Calculated properties

Ru2TiSi (space group Fm-3m) by DFT (r2SCAN) -> E_form -1.0 eV/atom
orthorhombic gadolinium aluminate by DFT (r2SCAN) -> E_form -3.6 eV/atom; vs observed: formation enthalpy -1785 kJ/mol (perovskite, 298 K)
LaAl (space group Cmcm) by DFT (r2SCAN) -> E_form -0.5 eV/atom
Hg3AsS4Cl (space group P63mc) by hybrid DFT (HSE06) -> E_form -0.3 eV/atom